DFT results

Task: estimate the r²SCAN+rVV10 result for the band of the antisymmetric Si-O stretch of O bonded to two Si (one mode per cell) at the reacting site before the step O-H* + O-SiH3* → (O)2SiH2* + H2 (earlier: SiH3(NiPr2) binds at O-H and loses NiPr2 as HNiPr2) on amorphous SiO2 with a surface OH density of 4.1 nm⁻² (1.5 nm² cell) (remark: one small patch, and a learned potential made the glass).
Answer: average bond length for the stretching mode 1.637 Å, interatomic force constant along the bond axis, from the Cartesian Hessian 24.1 eV/Å² and contribution of the assigned motion to the band 62 %

Task: estimate the rev-vdW-DF2 result for the band of the Si-H stretch of SiH bonded to four Si (one mode per cell) at the reacting site before the step H* + H* → H2(g) (at an adatom and the nearest rest atom (Si-H and Ge-H)) on otherwise clean Si(111)-2×2 with adatoms (1.5 nm² cell).
Answer: average bond length for the stretching mode 1.510 Å

Task: estimate the DFT (PBEsol) result for the band of the symmetric C-H stretch of CH3 bonded to N (6 modes per cell) at the reacting site after the step Hf(NMe2)4 → Hf(NMe2)3* + NMe2* on clean AlN(10-10) (0.9 nm² cell) (remark: the product may have lower forms).
Answer: average bond length for the stretching mode 1.112 Å

Task: estimate the r²SCAN+rVV10 result for the band of the Hf-O stretch of OH bonded to two Hf (mixed with the antisymmetric Hf-O stretch of O bonded to three Hf; bend of OH bonded to two Hf; one mode per cell) at the reacting site before the step O-H* + (O)2HfCl2* → (O)3HfCl* + HCl (earlier: HfCl4 binds at O-H and loses Cl as HCl, then the grafted group loses Cl as HCl to another O-H; one surface proton had also moved) on hydroxylated monoclinic HfO2(001) (bridging OH density 7.6 nm⁻²) (1.1 nm² cell).
Answer: average bond length for the stretching mode 2.116 Å and interatomic force constant along the bond axis, from the Cartesian Hessian 6.5 eV/Å²